CaLa₆Mg₅ (Cmmm)
functional: r2SCAN
unscreened plasma energy of free electrons: 2.23 eV
least unscreened plasma energy over polarisations: 1.85 eV
lowest plasmon: 10.13 eV
plasmonic quality −ε1/ε2 at 633 nm: 0.61
sunlight absorbed by an opaque piece: 38 %
daylight through a 10 nm film: 31 %

Tl₂PtBr₂Cl₄ (I4/mmm)
functional: r2SCAN+rVV10 shifted to the HSE06 gap
refractive index at long wavelengths: 2.24
electronic permittivity: 5.02
refractive index at 589 nm: 2.38
birefringence at long wavelengths: 0.085
birefringence at 589 nm: 0.140
onset of direct absorption at 1 per μm: 3.02 eV